First-principles data

With G0W0@r2SCAN (with r2SCAN's spin-orbit coupling added), we obtain for PbZrO4 (space group No. 13) a minimum vertical band gap from one-shot GW with spin-orbit coupling of 3.62 eV and a calculated G₀W₀+SOC gap difference Eg(direct) − Eg(fundamental) of 0.17 eV. Calculations on LiHg2 (space group No. 139) with the Boltzmann equation for a metal (on r2SCAN's electron-phonon coupling, with PBEsol's spin-orbit correction) yield a conduction-electron mean free path at 300 K calculated with r2SCAN plus any correction for spin-orbit interaction of 8.3 nm, an intrinsic (phonon-limited) resistivity ρe-ph at T = 300 K (r²SCAN plus SOC correction, if any) of 18.40 micro-ohm cm, a r2SCAN resistivity of a square wire of width 8 nm at 300 K, including any spin-orbit correction of 28.7 micro-ohm cm, an electron transport relaxation time τtr at 300 K (Drude model, r2SCAN, incl. any SOC correction) of 7.2 fs, a resistivity along the most resistive direction divided by that along the least resistive (r²SCAN, any spin-orbit correction included) of 1.85 and a lowest principal value of ρe-ph at 300 K from r2SCAN with any correction for spin-orbit interaction of 15.59 micro-ohm cm. Calculations on BiAuO2 (space group C2/c) with r²SCAN yield a net spin moment of 0.00 Bohr magnetons per atom. With anisotropic Eliashberg theory in PBEsol, we obtain for praseodymium monosilicide (space group No. 62) an anisotropic Eliashberg Tc of 0.3 K. Calculations on Sc4NiPt2 (space group No. 166) with r²SCAN yield a volume per atom of 18.9 Å^3/atom. With anisotropic Eliashberg theory in r2SCAN, we obtain for Li3ZnAl2 (space group No. 11) an anisotropic Eliashberg Tc (r2SCAN, with any spin-orbit correction) of 0.0 K. With r²SCAN, we obtain for LaRhGa2 (space group No. 63) a heat of formation of -0.81 eV atom⁻¹. Calculations on Li8TaNb7O24 (space group R3) with HSE yield a net spin moment of 0.00 Bohr magnetons per atom. With r2SCAN+D4, we obtain for lithium hexafluorozirconate (space group No. 162) a density ρ of 3.72 g/cc and an energy relative to competing phases of -8 meV atom⁻¹. Calculations on epsilon-ditungsten carbide with r²SCAN yield a volume per atom of 12.5 Å^3/atom. Calculations on Zr4N3 (space group No. 12) with r²SCAN yield a hyperbolic bandwidth of 0.00 eV, a C*ab of 2, a CIELAB lightness of 82, a CIELAB red–green component of -1, a b* component in CIE L*a*b* color space of 1 and a minimum ħω_p over polarizations of 3.35 eV. Calculations on FeIrBr6 (space group No. 5) with r2SCAN+U+rVV10 yield a heat of formation of -0.52 eV atom⁻¹. Calculations on Ag2In2GeS6 (space group No. 9) with r2SCAN+rVV10 yield a calculated minimum direct energy gap of 1.30 eV. Experimentally, it has a band gap of 2.3 eV (monoclinic). Calculations on Cs3(CO3)F (space group R-3c) with r²SCAN yield a net spin moment of 0.00 Bohr magnetons per atom. With r²SCAN, we obtain for the (201) surface of Ti6TlBi (space group No. 200) a surface energy σ of 1.54 J m⁻². With r2SCAN+U, we obtain for AgCrF6 (space group No. 2) a heat of formation of -2.16 eV atom⁻¹.